Simulation summary

Crystal & Space group & System & Method & ΔEf [eV per atom] \\
\hline
LiV2N3 & C2/m & - & DFT-r2SCAN & -1.13 \\
AgAsS & Pca21 & - & r2SCAN+D4 & -0.02 \\
HgIn2Se3 & C2/m & - & r2SCAN+rVV10 & -0.51 \\
CuZn3InS5 & P1 & - & r2SCAN+rVV10 & -0.83 \\
Sr2BeSi2O7 & P-421m & - & DFT-r2SCAN & -3.22 \\
Pr2Nd3Se6 & C2/m & - & rev-vdW-DF2 & -1.92 \\
Ti2ZnN MAX phase & - & - & DFT-r2SCAN & -1.14 \\
InGaO3 II & - & no spin & DFT-r2SCAN & -1.97 \\
MgGa2Te2Se2 & C2 & - & DFT-HSE06 & -0.76 \\
PbSn4Te5 & I4/mmm & - & r2SCAN+rVV10 & -0.33 \\
Ti4TaC4 & I4/m & - & r2SCAN+rVV10 & -0.92 \\
LiSrGa4 & P6/mmm & - & DFT-r2SCAN & -0.45 \\
Bi3AsSe3 & R3m & - & DFT-HSE06 & -0.25 \\
SrGa2S4 & Fddd & - & r2SCANh & -1.41 \\
ScGe2 & Cmcm & - & DFT-PBEsol & -0.66 \\
Sm3WO6Cl3 & P63/m & - & r2SCAN+rVV10 & -3.22 \\
scheelite-type YAsO4 & - & - & DFT-r2SCAN & -2.61 \\
Mg2Ga2Te2S3 & P-3m1 & - & DFT-HSE06 & -1.00 \\
Nb4NiGe & P4/mcc & - & DFT-r2SCAN & -0.30 \\
Y3Ge4 & Cmcm & - & r2SCAN+rVV10 & -0.90 \\
ZnIn2Se4 & I-4 & - & r2SCAN+rVV10 & -0.74 \\
MnNi4Al3 & Im-3m & - & DFT-r2SCAN & -0.57 \\
Th4Bi3 & I-43d & - & r2SCAN+rVV10 & -0.62 \\
Mn7Pt9 & I4/mmm & - & DFT-r2SCAN & -0.70 \\